First-principles data

formula	symmetry	method	absorption of a small sphere in water (400 to 700 nm) [μm²/μm³]	absorption of a small sphere in water (700 to 1350 nm) [μm²/μm³]
ZrRhCu	Cmcm	DFT (r2SCAN)	13	5.5